Calculated properties

When Rb₂Pb₂AsP in R3m (fixed Cs₂Pb₂AsP cell) is calculated with evGW0@r2SCAN, the calculated smallest direct gap is 0.647 eV. When Pb₃Zn₂S₅ in I4/mmm is calculated with TASK, the calculated smallest direct gap is 1.751 eV. We ran r2SCAN+D4 on Hg₂SiSe₄ in I-42m and found that its calculated smallest direct gap is 1.177 eV. We ran GW (G₀W₀@PBE) on ZrTiS4 in I-4 and found that its calculated smallest direct gap is 3.213 eV. When C₆FI₂N₃O₆ in C2 is calculated with DFT (LDA), the calculated smallest direct gap is 1.744 eV. We ran HSE06+D3 on C₆H₁₂Te₂ in P-1 and found that its calculated smallest direct gap is 2.080 eV and its hole mass (harmonic mean over directions) is 2.420 m_e. When In₄AlAs₅ in Cm ((100) biaxial strain, ε_∥ = +1.5%, ε_⊥ = 0) is calculated with DFT-HSE06, the calculated smallest direct gap is 0.608 eV, the energy relative to the unstrained cell is 5.407 meV/atom and the mean in-plane stress, positive in tension is 2.081 GPa. When PbLiSeF in P4/nmm is calculated with WC, the calculated smallest direct gap is 1.319 eV. We ran DFT-HSE06 on InBAl₂N₄ in P3m1 and found that its calculated smallest direct gap is 2.268 eV. When Pb₄CdSe₂Te₃ in R3m is calculated with DFT-HSE06, the calculated smallest direct gap is 1.312 eV and the hole mass (harmonic mean over directions) is 0.566 m_e. When Ag₄SiGeS₆ in Cm is calculated with DD-RSH-CAM, the calculated smallest direct gap is 2.579 eV. We ran HSE06@PBE on InAlPAs in Pmn21 and found that its calculated smallest direct gap is 1.973 eV. We ran r2SCAN+rVV10 on K₄Ta₃NbO₁₂ in Im-3m (+1% biaxial strain parallel to (111)) and found that its calculated smallest direct gap is 2.367 eV. When In₃Al₂Sb₃As₂ in Cm is calculated with optB88-vdW (remark: doubtful: the gap is so narrow that the bands may be crossed or inverted), the calculated smallest direct gap is 0.092 eV. When BaGe₃O₄ in P-62c (+1.6% biaxial strain parallel to (10-10)) is calculated with evGW@r2SCAN, the calculated smallest direct gap is 3.820 eV. When SrAl2PbO6 in R32 is calculated with DFT-r2SCAN, the calculated smallest direct gap is 0.212 eV. We ran DFT-HSE06 on Gd2S3-type Y₂O₃ in Pnma ([010] axis strained by -3%, remaining dimensions unchanged) and found that its calculated smallest direct gap is 4.259 eV, its energy relative to the unstrained cell is 13.94 meV/atom and its uniaxial stress, positive in tension is -11.69 GPa. Measurements on unstrained Y2O3 (cubic, Ia-3) find a band gap of 5.6 eV. We ran DFT-HSE06 on InGaAl₄As₄P₂ in Cm (fixed InGaAl₄Sb₄P₂ cell) and found that its calculated smallest direct gap is 1.017 eV and its median energy of the optical transitions is 4.412 eV. We ran PBEsol+D3(BJ) on C₄H₅BrClN₃ in P-1 (at 1.5 GPa) and found that its calculated smallest direct gap is 2.209 eV. We ran TASK on PbBeZnSe₃ in P3m1 and found that its calculated smallest direct gap is 1.806 eV. When Cd₂Si₂SbPAs₂ in C2 is calculated with DFT-HSE06, the calculated smallest direct gap is 1.274 eV. When 10H-SiC in P3m1 is calculated with DFT-HSE06, the calculated smallest direct gap is 4.165 eV. In experiments on SiC (cubic, F-43m), the smallest direct gap is 6.0 eV (300 K). When BeZn₃Te₄ in P-4m2 is calculated with B3LYP, the calculated smallest direct gap is 2.891 eV. We ran r2SCAN+rVV10 on Al₄Ge₄Te₃S in Pm (fixed Ga₄Ge₄Te₃S cell) and found that its calculated smallest direct gap is 0.947 eV.